## amorphous In-Ga-Zn oxide (In:Ga:Zn = 3:2:1), Zn atom (neighbours O at 1.92, 1.95, 2.03, 2.05 and 2.37 Å; nearest metal Ga at 2.88 Å), defect-free, quenched sample 8
r2SCAN ΔSCF results
remark: not checked against measurements; a learned potential made the glass
XPS chemical shift ΔEb of the Zn 2p level relative to its mean in the defect-free film: -0.12 eV

## amorphous Ga-Zn mixed oxide with a molar Ga-to-Zn ratio of 1:1, Zn atom (with a share of the trapped electrons; neighbours O at 1.93, 2.08 and 2.11 Å; nearest metal Ga at 2.39 Å; 1.62 Å from the defect) at an O vacancy with one H 2.4 Å away (charge -1; as H on metal; the missing O was bonded to 1 Ga and 2 Zn; the metals nearest to the vacant site are Ga at 1.4 Å, Zn at 1.6 Å, Zn at 1.7 Å, Ga at 3.3 Å and Ga at 3.4 Å)
HSE06 ΔSCF on r2SCAN geometries results
remark: not checked against measurements; a learned potential made the glass; metals trap two of the electrons; without the cell's charged background, about 0.2 eV higher per unit of positive charge
XPS chemical shift ΔEb of the Zn 2p level relative to its mean in the defect-free film: 0.33 eV